Calculated properties

compound & space group & case & method & remark & mean Fermi velocity v_F [×10⁵ m/s] \\
\hline
YRhSn & No. 189 & after r2SCAN structural relaxation & PBEsol & - & 4.24 \\
tetragonal TaRu & - & after r2SCAN structural relaxation & LAK & the lattice has imaginary phonons at 295 K in one or more functionals & 6.00 \\
cubic perovskite SrNbO3 & No. 221 & after r2SCAN structural relaxation & LAK & - & 6.80 \\
YPb3 & Pm-3m & r2SCAN structure & LAK & - & 10.1 \\
YAuSn & No. 186 & after r2SCAN structural relaxation & PBEsol & - & 5.25 \\
Lu3Cu4Si4 & No. 71 & r²SCAN geometry, a < b < c setting & HSE06 & - & 7.54 \\
HfSn & No. 198 & after r2SCAN structural relaxation & HSE06 & the lattice has imaginary phonons at 295 K in one or more functionals & 4.01 \\
Pd5GaP & No. 123 & after r2SCAN structural relaxation & r2SCAN with spin–orbit coupling & the lattice has imaginary phonons at 295 K in one or more functionals & 7.28 \\
CsCl-type YIn & - & after r2SCAN structural relaxation & LAK & - & 6.42 \\
LiIrAl2 & No. 225 & after r2SCAN structural relaxation & HSE06 & - & 10.3 \\
L12 Pt3Ga & - & after r2SCAN structural relaxation & r2SCAN with spin–orbit coupling & the lattice has imaginary phonons at 295 K in one or more functionals & 3.87 \\
ScCu4In & F-43m & r2SCAN structure & LAK & - & 4.52 \\
YGa2 & No. 191 & after r2SCAN structural relaxation & r2SCAN with spin–orbit coupling & the lattice has imaginary phonons at 295 K in one or more functionals & 7.29 \\
LiCaSn & No. 187 & after r2SCAN structural relaxation & r2SCAN & - & 4.61 \\
Bi9I2 & No. 11 & r²SCAN geometry, b < a < c setting & r2SCAN & without dispersion, so weakly bound layers or chains may lie too far apart & 5.04 \\
vulcanite CuTe & Pmmn & r2SCAN structure, axes a < b < c & PBEsol & without dispersion, so weakly bound layers or chains may lie too far apart; the lattice has imaginary phonons at 295 K in one or more functionals & 8.68 \\